Computed values

Task: estimate the transition-state theory on r2SCAN+rVV10 (no better than guessing on published processes) result for the initial uptake of HfCl4 after the inhibitor butylphosphonic acid (100 Pa; a layer with a one-molecule gap in each cell wherever it stays) on bare TiSi₂(001) (C54 phase) vs OH-terminated amorphous SiO₂ (4.1 groups/nm²) (P_prec = 10 Pa) (remark: this method missed its lab check on sticking probabilities; first steps on ideal surfaces, not a film's selectivity; one patch of a glass that a learned potential made; the limits are for a further step that takes 1 s or no time; the slab has a lower form; this approach missed its lab check on selectivity; uptake on SiO2 may be too high; uptake on TiSi2(001) is rough).
Answer: lower limit of the base-10 logarithm of the rate of uptake on TiSi₂(001) relative to that on SiO₂ at 250 °C -3.6, lower limit of the base-10 logarithm of the rate of uptake on TiSi₂(001) relative to that on SiO₂ at 350 °C -5.8, upper limit of lg(R_TiSi₂(001)/R_SiO₂) at T = 250 °C 0.0 and upper limit of lg(R_TiSi₂(001)/R_SiO₂) at T = 350 °C 0.0